DFT results

* CrPd8 (I4/mmm), (1 1 0) facet, d_slab = 11.6 Å: HSE06 (remark: not the ground state) calculated E_gap 0.00 eV
* brookite TiO2 (Pbca), (010) surface, 4.6 Å film: BLYP calculated E_gap 3.36 eV; vs experiment: bulk TiO2 (brookite, Pbca): band gap = 3.0 eV
* cobalt(III) chloride (CoCl3) (C2/m), isolated sheet, number of layers: 1: HSE06 calculated E_gap 3.54 eV
* Zr5TiZn6 (Cmmm), (0 1 0) facet, d_slab = 20.7 Å: r²SCAN calculated E_gap 0.00 eV